{"compound": "AlMe3 adsorbed on bare Si(100), with buckled dimers (p(2×2))", "system": "coverage 0.85 per nm², reacted: split into AlC2H6 (on Si) and CH3 (on Si), 1 Al-C bond opened", "method": "RPBE-D3//r2SCAN+rVV10", "remark": "the same calculation in r2SCAN+rVV10 missed its lab check", "reactive adsorption energy (against half a free Al2Me6 molecule) [eV]": -1.99}